formula	symmetry	functional	electronic density of states near the Fermi level (within about 0.2 eV) [states/eV per atom]
Ir3Ag2Cu2	I4mm	v2-sregTM	0.702